Computed values

r²SCAN+rVV10 predicts that a surface Zn atom (bonded to 3 O, and to O of the adsorbate; 1.4 Å below the adsorbate-free surface's top heavy atom) beside the adsorbed product of the step O-InMe2* + H2O → O-InMe(OH)* + CH4 (earlier: InMe3 binds at O-H and loses Me as CH4) on hydroxylated wurtzite ZnO(0001), with 5.6 bridging OH per nm² (coverage 0.92 per nm²) (remark: the slab has an unscreened polarization field; the product may have lower forms) has a minimum Zn–O bond length of 1.93 angstrom, a length of the longest zinc–oxygen bond of 1.98 angstrom and a length of the Zn-O bond to the adsorbed species of 2.01 angstrom.

r2SCAN meta-GGA gives heavily doped Ge (Fd-3m) with C substituting for 0.781% of the host atoms (3.4×10²⁰ cm⁻³) (periodic charge-neutral doping, pristine r2SCAN lattice constants, SOC not included, using the L-valley conduction band edge) (remark: not checked against measurements) a CB velocity ratio (doped/undoped, corrected for zone folding, at the EF expected for 1 e⁻ per dopant) of 0.91, an unfolded conduction band (CB) weight at the Fermi level for an electron density equal to the dopant density of 50 %, a C contribution to the conduction band at the energy reached by filling it with one electron per dopant of 5.2 % and a site-projected conduction-band weight (replaced atom, before doping, at the level reached with one electron per dopant) of 0.8 %.

r²SCAN+rVV10 predicts that isolated Fe atom on substrate-free 1T-PtS2 single layer with a cross-layer S vacancy pair on nearest-neighbour top and bottom sites (at the top of the penetration barrier) has an out-of-plane distance from the centre plane of the sheet of 0.19 angstrom, an atoms-in-molecules (AIM) charge on Fe of 1.09 e, a local magnetic moment on the Fe atom from Hirshfeld partitioning of 3.37 Bohr magnetons, a net magnetic moment (spin) of 4 Bohr magnetons, a nearest-neighbour Fe–S distance of 2.21 angstrom and a nearest-neighbour Fe–Pt distance of 2.40 angstrom.

harmonic transition-state theory on RPBE//rev-vdW-DF2 gives the reaction C2H5* + O* → CH3CH* + OH* on the Mo(321) surface a log10 of the forward rate constant in s⁻¹ at 200 °C, per site at unit coverages of -2.7, a log10 of the forward rate constant in s⁻¹ at 300 °C, per site at unit coverages of -0.1, a log10 of the forward rate constant in s⁻¹ at 400 °C, per site at unit coverages of 1.8 and a lg(k_rev/s⁻¹) at 300 °C, site-normalised, unit coverages of 6.3.

rev-vdW-DF2 gives SiH2Cl2_ads → SiH2Cl_ads + Cl_ads on silicon-terminated NbSi2(10-12) (remark: not checked against measurements) an energy change of the surface reaction, each species adsorbed on its own of -0.71 eV.

DD-PBE0 on HSE06 geometries predicts that C on O's site next to C on Si's site in alpha-quartz SiO2 [P3221] (charge -1, spin 1/2, about C1 symmetry, nucleus: C with 3 O at 1.39 to 1.42 Å and 1 C at 1.50 Å, part of the defect, 1.5 Å from the atom with the most spin) (remark: this charge is never the stable one) has an isotropic ¹³C hyperfine coupling constant of -33.6 MHz, a dipolar ¹³C hyperfine coupling constant T (A∥ = a_iso + 2T) of 1.55 MHz and a site spin magnetisation (Voronoi-cell integration) of 0.006 electrons.

r²SCAN-D4//PBE0-D3(BJ) gives the gas-phase reaction SnF4(PH3) → SnF4 + PH3 (remark: not checked against measurements) a bond strength as the dissociation enthalpy at T = 298 K of 60.9 kJ/mol.

HSE06 hybrid DFT gives a zirconium vacancy (VZr) in m-zirconia (net magnetization 0 μB (q = -2), 1 μB (q = -3), metastable geometry for q = -3) (remark: one charge is never the lowest (negative U); one vibration describes it poorly; such values missed their lab check) an effective phonon frequency ħΩ for charge state -2 in the -2/-3 configuration coordinate diagram of 75 meV and an effective phonon frequency ħΩ for charge state -3 in the -2/-3 configuration coordinate diagram of 36 meV.

r2SCAN meta-GGA gives B at the Σ7 (321)[-111] symmetric tilt grain boundary in fcc Ir (one solute atom per 0.83 nm²) (remark: not checked against measurements) a free-surface segregation energy, ΔE_seg^FS, relative to interstitial solute in bulk Ir, for the lowest-energy site on either fracture surface (negative = segregation favored) of -1.88 eV.

B2GP-PLYP-D3(BJ)//ωB97X-D3(BJ) predicts that the gas-phase ion-pair formation e⁻ + AlH(tBu) → AlH⁻ + tBu⁺ + e⁻ (remark: not checked against measurements) has a reaction threshold energy from thermochemistry at 0 K of 8.03 eV.

r²SCAN+rVV10 gives TaCl5 adsorbed on bare NiAl(110) (coverage 1.08 per nm², intact) an E_def(surface) of 0.23 eV, an adsorbate contribution to the deformation energy of 2.37 eV, an interaction energy of the deformed adsorbate and surface of -4.35 eV, a change in nonlocal dispersion energy on adsorption of -0.68 eV, a change in zero-point vibrational energy on adsorption of 0.00 eV and a largest harmonic wavenumber of the adsorbed species of 336 1/cm.

r²SCAN+rVV10 gives the reaction Ge2H6(g) → Ge2H5* + H* (dissociative adsorption) at two neighbouring rebonded atoms at a step's foot (bare Si and bare Si) on clean Si(001)-2×1 with rebonded SB steps (4.73 nm² cell) (remark: this method missed its lab check on barriers; the steps were kept buckled, though a level form with spins is lower in some methods) a transition-state energy relative to the separated reactants of -0.62 eV.

LAK on r²SCAN geometries gives an In atom (bonded to 6 O at 2.11 to 2.27 Å) in amorphous In-Ga-O with In:Ga = 3:1 (pristine structure from quench run 2) (remark: such values missed their lab check, which had only other elements; a learned potential made the glass) a C_Q (e²qQ/h) of ¹¹⁵In of 212 MHz.

HSE06 on r²SCAN geometries gives an O atom (neighbours Ga at 1.97 Å (which has 5 O), Zn at 1.97 Å (4 O), In at 2.06 Å (4 O), In at 2.51 Å (4 O); 2.74 Å from the defect) at an O vacancy holding one H (charge +1; as H on metal; the missing O was bonded to 3 In and 1 Zn; nearest metals Zn at 1.9 Å, In at 2.1 Å, In at 2.5 Å, In at 2.6 Å and Zn at 3.5 Å) in amorphous In-Ga-Zn oxide (In:Ga:Zn = 2:1:1) (remark: such values missed their lab check; a learned potential made the glass; the sign means little, as η is near 1) a NQCC C_Q for ¹⁷O of 3.71 MHz and a quadrupolar asymmetry parameter ηQ of 0.90.

r²SCAN+rVV10 gives the reaction CH3* + H* → CH4(g) (recombinative desorption) at two neighbouring rebonded atoms at a step's foot (Si-CH3 and Ge-H) on otherwise Cl-saturated Si(001)(2×1) containing rebonded SB steps (lateral cell area of 4.73 nm²) a ZPE contribution to the activation energy of -0.12 eV and a zero-point vibrational energy (ZPVE) correction to the reaction energy for forming the separated products of 0.00 eV.

HSE06 on r²SCAN+rVV10 geometries gives antipolar orthorhombic (Pbca) HfO2 with Dy on 6.25% of the cation sites and compensating vacancies on 1.56% of the O sites (stress-free, one quasi-random Hf30Dy2O63 cell) (remark: not checked against measurements; 4f levels left out) a calculated band gap Eg (counting any defect levels) of 5.51 eV.